When Co3Ag in Pmmm (+1.5% biaxial strain parallel to (001)) is calculated with DFT (PBEsol), the unit-cell parameter a is 2.637 Å, the cell length b is 3.513 Å, the unit-cell parameter c is 5.284 Å, the crystallographic density Dx is 9.658 g/cc, the mean nearest-neighbour (NN) spacing is 2.409 Å and the shortest Ag–neighbor distance in the first coordination shell is 2.637 Å.

When ScNbSi2 in Pmn21 is calculated with DFT (PBEsol), the unit-cell parameter a is 3.659 Å, the cell length b is 6.876 Å, the unit-cell parameter c is 5.128 Å, the crystallographic density Dx is 4.995 g/cc, the mean nearest-neighbour (NN) spacing is 2.520 Å and the shortest Si–neighbor distance in the first coordination shell is 2.408 Å.